Simulation summary

BiF$_6$LiMg (space group P-31c)
functional: r2SCAN shifted to the HSE06 gap with spin–orbit coupling
optical absorption edge at 1 μm⁻¹ (direct transitions only): 5.54 eV
calculated blueshift of the absorption onset from the bandgap: 0.02 eV
optical absorption edge at 10 μm⁻¹ (direct transitions only): 5.63 eV
optical absorption coefficient for vertical transitions at a wavelength of 589 nm: 0.00 per μm
maximum theoretical PV efficiency for a 0.5-micrometer-thick absorber (direct absorption only): 0.0 %